At the rSCAN level, V_Au^{0} in hexagonal AuCu2Sn3 in P63/mmc (supercell of 36 atoms) shows a near-Fermi-level density of states (DOS, window half-width ≈ 0.4 eV) of 0.329 states/eV per atom.

According to rVV10, a two-dimensional (2D) nanosheet of monoclinic HfNb2Te6 in C2/m (2-layer stack) has a vacuum work function of 4.96 eV.

At the HSE06 level, the (100) face of tetragonal CdLiPSe4 in I-4 (9.3 Å thick layer) shows a mean NN distance of 2.297 Å, a film thickness measured between the outermost atomic centers of 9.075 Å and a minimum nearest-neighbour distance of 2.134 Å.

At the SOGGA level, monoclinic SeTa4Te5 in Pm (remark: doubtful: it includes the strain energy of another functional's geometry) shows a mixing energy relative to Ta2Se3 and Ta2Te3 in the P21/m structure of -25.89 meV per atom.

According to r2SCAN, tetragonal AgIn5 in P4/mmm has a formation enthalpy of 0.01 eV/atom.

According to r²SCAN+D3(BJ), a sheet of RhGaSe3 in P21/m (2 layers) has an E_vac − E_CBM of 4.71 eV.

According to HSE06, tetragonal AgTi2 in I4/mmm has a near-Fermi-level density of states (DOS, window half-width ≈ 0.2 eV) of 0.378 states/eV per atom and a mean Fermi velocity ⟨vF⟩ of 5.371 10⁵ m/s.

According to PBEsol, B_C in rhombohedral C2CrO6Rb in R-3 (1/8 substitution) has a substitution energy of -1.92 eV.

According to PBEsol, the (0001) face of rhombohedral Au in R-3m (21.4 Å thick layer) has a vacuum work function of 5.31 eV. Experimentally, Au (fcc (A1), Fm-3m) has a work function of 4.9 eV.

According to TM, the (11-20) face of hexagonal AsAuCa in P63mc (11.0 Å thick layer) (remark: doubtful: it includes the strain energy of another functional's geometry) has a surface energy per unit area of 0.86 J m⁻².

At the PBEsol+DMFT level, the (001) surface of CoPt2 in Cmcm (7.6 Å film) shows a theoretical band-gap energy of 0.00 eV.

According to MACE-MPA-0 (machine-learned potential), Sb_Mo (8-fold site) in a sheet of MoSTe (1/12 substitution) has a substitution energy of 3.18 eV.